Computed values

crystal	system	method	remark	solution energy (atomic Ir reference) [eV]
an extra Ir atom in amorphous Si3N4	charge +3, Fermi level at mid-gap, mean over cells' lowest sites	HSE06 on r²SCAN geometries	not checked against measurements; a learned potential made the glass; charge or spin leaves the guest in some cells; an electronic state is unsure; the guest binds to a flaw of the glass in some cells	-1.11